| Compound | System | Functional | ΔZPE of reaction (to separated products) [eV] |
|---|---|---|---|
| otherwise uncovered silicon (001) surface with 2×1 periodicity | reaction SiHCl* → Si* + HCl(g) (elimination from an adsorbed fragment; the group's Cl leaves with one of its own H atoms) bridging the two atoms of one dimer (Si and Si), 2.36 nm² simulation cell | r2SCAN+rVV10 | -0.08 |